Simulation summary

Crystal & Symmetry & Functional & Volume [Å3/atom] \\
\hline
V3Te & Pm-3n & GGA-PBEsol & 14.2 \\